Q: What does DFT (PBEsol) give for P on Si's site near Si on Ni's site in orthorhombic Ni2Si (dinickel silicide) (Pnma) (replacing one 4c Ni atom whose nearest neighbor is Si at 2.32 Å) (remark: not checked against measurements)?
A: The formation energy relative to that of P on Ni's site, at the 4c Ni site whose nearest neighbor is Si at 2.32 Å is -0.34 eV.